First-principles data

compound; symmetry; system; theory; remark; result
tetragonal AgCsGe₂Cl₆; P4/mmm, No. 123; -; MACE-MPA-0 (machine-learned potential); without LO-TO splitting; highest Γ-point phonon frequency 270 cm⁻¹
MnI2; -; sheet, on the lattice of CrI2; PBE; -; EA 4.36 eV